the reaction BOC(CH3)(CHC(CH3)(O))* → acac* + B* on Ru(10-15), acac: acetylacetonate by RPBE//rev-vdW-DF2 → energy barrier for the surface reaction from the adsorbed initial state 0.82 eV
reaction Mo(N(CH3)2)2* → Mo(CH3NCH2)(N(CH3)2)* + H* on Mo(321) by rev-vdW-DF2 (remark: this method missed its lab check) → energy barrier for the surface reaction from the adsorbed initial state 0.52 eV
elementary step CH2* + * → CH* + H* on Rh(211) by RPBE//rev-vdW-DF2 → energy barrier for the surface reaction from the adsorbed initial state 0.34 eV